Simulation summary

Sn5Ge4Si (Cm), +2% uniaxial strain along [010]; PET-OMat-S (machine-learned potential); E_strain: 2.485 meV per atom; uniaxial tensile stress (negative in compression): 1.363 GPa
NiCo6Fe7 (P2/m), -1% biaxial strain in the (001) plane; revPBE; density of electronic states g(E) within roughly 0.4 eV on either side of the Fermi level: 0.755 states/eV per atom; spin polarization near the Fermi level: -62.61 %; maximum spin magnetic moment on a single atom: 2.795 μB
NbTiO4 (P-4m2); DFT-r2SCAN; net spin moment: 0.17 μB/atom
SnPt3S2Se6, sheet, +1.6% uniaxial strain along a shortest lattice vector, other dimensions held; DFT-PBE; mean nearest-neighbor separation: 2.494 Å; thickness excluding van der Waals radii: 3.083 Å; minimum first-shell distance around Se: 2.525 Å; longest Se bond length in the first coordination shell: 2.733 Å